formula; space group; method; remark; energy of mixing from MoNbAs3 and MoTaAs3 in the C2/m structure [meV/atom]
Mo2TaNbAs6; Cm; HSE; doubtful: it includes the strain energy of another functional's geometry; -0.073